ScHfPd2Al4 (space group Amm2)
functional: r²SCAN
C44: 58.9 GPa
C55: 72.7 GPa
C66: 107 GPa

hexagonal C2Cr4PZn (space group P-6m2)
functional: r²SCAN
C11: 205 GPa
C12: 109 GPa
C13: 62.8 GPa
C33: 220 GPa
C44: 96.4 GPa

Sc3ZrSi8 (space group Pmm2)
functional: r²SCAN
C11: 254 GPa
C12: 76.6 GPa
C13: 42.5 GPa
C22: 198 GPa
C23: 71.1 GPa
C33: 122 GPa

orthorhombic B3Ba5ClO9 (space group C2221)
functional: r²SCAN
C11: 130 GPa
C12: 44.5 GPa
C13: 52.1 GPa
C22: 94.3 GPa
C23: 50.7 GPa
C33: 95.3 GPa

tetragonal AsORuY (space group P4/nmm)
functional: r²SCAN
C11: 215 GPa
C12: 105 GPa
C13: 77.9 GPa
C33: 127 GPa
C44: 37.7 GPa
C66: 104 GPa

tetragonal F4MnSr (space group I41/a)
functional: r²SCAN+U
remark: elastically unstable
C11: 89.4 GPa
C12: 59.1 GPa
C13: 31.7 GPa
C33: 81.6 GPa
C44: 14.5 GPa
C66: -56.5 GPa

Y2Sc (space group Cm)
functional: r²SCAN
C46: -0.8 GPa

tetragonal CuGaHg2S4 (space group I-4)
functional: r²SCAN
C16: -0.8 GPa